Computed values

When wurtzite copper iodide (P63mc) (+1.6% axial strain in the [0001] direction) is calculated with DFT (PBE) (remark: doubtful), the orientationally averaged electronic relative permittivity εr,∞ is 6.181 and the long-wavelength index of refraction (isotropic average) is 2.486. In the lab, unstrained CuI (F-43m) shows an electronic permittivity of 5.5 (optical dielectric constant). In the lab, unstrained CuI (marshite, F-43m) shows a refractive index of 2.346 (at 589 nm, natural crystal).